* Sc4AlGaN2 [P-6m2], on the lattice of Sc4InGaN2: optB86b-vdW density of electronic states g(E) within roughly 0.2 eV on either side of the Fermi level 0.564 states/eV per atom
* SrLa3Al8 [P3m1]: LDA density of electronic states g(E) within roughly 0.4 eV on either side of the Fermi level 0.622 states/eV per atom
* Sc2SbAs [R-3m]: optB88-vdW volume per atom 23.0 Å³ per atom
* AlLaZnIn2 [I4mm]: WC E_form -0.39 eV per atom
* CsRb3K2As2 [P3m1], -1% uniaxial strain along [0001]: PBEsol (remark: without LO-TO splitting) ω_max(Γ) 125 cm⁻¹
* BaSrPb4Te6 [C2/m]: r2SCAN (remark: without LO-TO splitting) ω_max(Γ) 143 cm⁻¹
* Fr2Ga2As2O [C2/m]: r2SCAN+D3(BJ) directionally averaged hole effective mass (harmonic mean) 1.712 m_0
* NiF3 [R-3c], on the lattice of PdF3: LDA net magnetization 0.26 μB/atom